Calculated properties

rev-vdW-DF2 gives the elementary step cyclo[CCH(O)CH2CH2CHCH]* → cyclo[CCH(O)CH2CHCHCH]* + H* on the Ru(10-11) surface (remark: not checked against measurements) a reaction energy E_rxn, non-interacting separate adsorbates of -0.46 eV.